First-principles data

crystal & symmetry & system & method & remark & result \\
\hline
cubic Pd7Sb & Fm-3m, no. 225 & - & LDA & - & electronic DOS in a window of about ±0.2 eV centered on the Fermi energy 1.165 states/eV per atom \\
tetragonal Ba2PdH4 & I4/mmm, no. 139 & - & WC & without LO-TO splitting & highest Γ-point phonon frequency 1720 cm⁻¹ \\
SrPbSO6 & P312 & - & PBEsol+D3(BJ) & - & volume 13.2 Å3/atom \\
B8 AlAs & - & uniaxially strained by -1% along [0001] & LDA & - & lowest zone-center optical phonon frequency (negative if imaginary) 166.8 cm⁻¹ \\